We ran GGA-PBEsol on a neutral Ge-on-Si antisite (site 1 of 2) in SnSi2Ge3 (P3m1) (24-atom cell, from the pure elements) and found that its defect formation energy is -0.08 eV.
We ran GGA-PBEsol on a neutral Zn-on-Pb antisite in RuPdZnPb (P4mm) (32-atom cell, from the pure elements) and found that its defect formation energy is -0.79 eV.
When a neutral Ge-on-Te antisite (next to 3 Sc) in ScGe2SbTe5 (P3m1) (36-atom cell, from the pure elements) is calculated with rev-vdW-DF2, the defect formation energy is 2.89 eV.
When a neutral Ge-on-Pd antisite in PdNiGeSi (P21/m) (32-atom cell, from the pure elements) is calculated with PET-OMat-S (machine-learned potential), the defect formation energy is 2.16 eV.
When the $\mathrm{v_{Se}}$ (q = 0) defect in chalcopyrite copper aluminum diselenide (I$\bar{4}$2d) (32-atom cell, from the pure elements) is calculated with GGA-PBE, the defect formation energy is 3.07 eV.
When a neutral Ni vacancy in TiNiCu (I4mm) (27-atom cell, from the pure elements) is calculated with PET-OMat-S (machine-learned potential), the defect formation energy is 1.90 eV.
We ran DFT-LDA on the $\mathrm{v_{Ir}}$ (q = 0) defect in Co$_3$GeIrSi$_3$ (R3) (32-atom cell, from the pure elements) (remark: doubtful: it includes the strain energy of another functional's geometry) and found that its defect formation energy is 1.99 eV.
We ran PET-OMat-S (machine-learned potential) on the $\mathrm{As_{Tl}}$ (q = 0) defect in Tl$_3$AsSe$_3$ (thallium arsenic selenide) (R3m) (28-atom cell, from the pure elements) and found that its defect formation energy is 1.62 eV.
When the $\mathrm{v_{Nb}}$ (q = 0) defect in B$_2$NbTi (Amm2) (28-atom cell, from the pure elements) is calculated with PET-MAD-S 1.6 (machine-learned potential), the defect formation energy is 4.93 eV.
When the $\mathrm{v_{Ge}}$ (q = 0) defect in half-Heusler GePtTi (F$\bar{4}$3m) (24-atom cell, from the pure elements) is calculated with PET-OMat-S+D3(BJ) (machine-learned potential), the defect formation energy is 4.04 eV.
When the $\mathrm{v_{Se}}$ (q = 0) defect in MoS$_2$Se$_2$Ti (P$\bar{6}$m2) (24-atom cell, from the pure elements) is calculated with MACE-MPA-0 (machine-learned potential) (remark: doubtful: it includes the strain energy of another functional's geometry), the defect formation energy is 2.40 eV.
We ran MACE-MPA-0 (machine-learned potential) on the $\mathrm{Li_{i}}$ (q = 0) defect in Ge$_2$HfO$_8$Zr (I$\bar{4}$) (24-atom cell, from the pure elements) and found that its defect formation energy is -0.38 eV.
When the $\mathrm{v_{B}}$ (q = 0) defect in calcite-type gallium borate (R$\bar{3}$c) (40-atom cell, from the pure elements) is calculated with MACE-MPA-0 (machine-learned potential), the defect formation energy is 10.30 eV.
When the $\mathrm{P_{As}}$ (q = 0) defect (site 4 of 4) in As$_4$Ga$_5$P (Cm) (30-atom cell, from the pure elements) is calculated with r²SCAN (remark: doubtful: it includes the strain energy of another functional's geometry), the defect formation energy is -0.11 eV.
When the $\mathrm{v_{Li}}$ (q = 0) defect (site 3 of 3) in BrCl$_4$Li$_5$ (Immm) (30-atom cell, from the pure elements) is calculated with GGA-PBEsol, the defect formation energy is 4.40 eV.
We ran GGA-PBEsol on the $\mathrm{N_{i}}$ (q = 0) defect in fcc gold (27-atom cell, from the pure elements) (remark: doubtful: it includes the strain energy of another functional's geometry) and found that its defect formation energy is 3.29 eV.
When a neutral Nb-on-W antisite in NbWAlC (P-6m2) (32-atom cell, from the pure elements) is calculated with r²SCAN, the defect formation energy is -1.35 eV.
When the $\mathrm{v_{Te}}$ (q = 0) defect in Te (tellurium) (Pm$\bar{3}$m) (32-atom cell, from the pure elements) is calculated with SevenNet-0 (machine-learned potential), the defect formation energy is 0.17 eV. In the lab, Te (P3121) shows a vacancy formation energy of 0.8 eV (single crystal, approximate, from quenched-in acceptor concentration attributed to vacancies, quenching).
We ran GGA-PBE on the $\mathrm{H_{i}}$ (q = 0) defect in monoclinic hafnium oxide (P2$_1$/c) (24-atom cell, O-rich) and found that its defect formation energy is 2.55 eV.
We ran GGA-PBEsol on a neutral Pd vacancy (site 1 of 2) in Pt3PdSi2 (Amm2) (36-atom cell, from the pure elements) and found that its defect formation energy is 1.18 eV.
We ran GGA-PBE on a neutral C interstitial in alpha′-Ag3In (Pm-3m) (32-atom cell, In-rich) (remark: doubtful: it includes the strain energy of another functional's geometry) and found that its defect formation energy is 4.20 eV.
When a neutral Ti vacancy in TiSi (Cmmm) (32-atom cell, Si-rich) is calculated with DFT-LDA (remark: doubtful: it includes the strain energy of another functional's geometry), the defect formation energy is 0.56 eV.
When the $\mathrm{v_{Zn}}$ (q = 0) defect in AlGa$_3$O$_8$Zn$_2$ (R$\bar{3}$m) (28-atom cell, from the pure elements) is calculated with RPBE (remark: doubtful: it includes the strain energy of another functional's geometry), the defect formation energy is 6.08 eV.
When the $\mathrm{v_{Ti}}$ (q = 0) defect in rutile titanium dioxide (P4$_2$/mnm) (under -1% of biaxial strain in the (001) plane, 48-atom cell, O-rich) is calculated with MACE-MPA-0 (machine-learned potential), the defect formation energy is 3.65 eV.
We ran MACE-MPA-0 (machine-learned potential) on the $\mathrm{Va_{C}}$ (q = 0) defect (next to 3 Si and 1 V) in C$_2$SiV (P6$_3$mc) (32-atom cell, from the pure elements) and found that its defect formation energy is 1.37 eV.
We ran SevenNet-0 (machine-learned potential) on a neutral La vacancy (5-fold site) in a sheet of La2C2IBr (24-atom cell, from the pure elements) and found that its defect formation energy is 3.13 eV.
When the $\mathrm{v_{Ge}}$ (q = 0) defect (site 1 of 5) in Ge$_5$SiSn$_2$ (R3m) (32-atom cell, from the pure elements) is calculated with SevenNet-0 (machine-learned potential), the defect formation energy is -0.21 eV.
We ran GGA-PBE on the $\mathrm{v_{Ga}}$ (q = 0) defect in GaSb (gallium antimonide) (P3m1) (36-atom cell, Ga-rich) (remark: doubtful) and found that its defect formation energy is 1.90 eV.
We ran TPSS on the $\mathrm{v_{Sn}}$ (q = 0) defect (site 2 of 2) in Ge$_2$Sn (P3m1) (24-atom cell, Ge-rich) (remark: doubtful: it includes the strain energy of another functional's geometry) and found that its defect formation energy is 1.64 eV.
When the $\mathrm{v_{Ba}}$ (q = 0) defect in Ba$_2$FeNbO$_6$ (barium iron niobate) (P4/mmm) (30-atom cell, from the pure elements) is calculated with r²SCAN (remark: not the ground state; doubtful: it includes the strain energy of another functional's geometry), the defect formation energy is 7.01 eV.
We ran PET-OMAD-S (machine-learned potential) on the $\mathrm{v_{N}}$ (q = 0) defect (site 7 of 8) in GaIn$_4$N$_8$Sc$_3$ (P3m1) (48-atom cell, from the pure elements) and found that its defect formation energy is 3.76 eV.
When a neutral C interstitial in Si5C (Imm2) (30-atom cell, Si-rich) is calculated with GGA-PBEsol, the defect formation energy is 1.31 eV.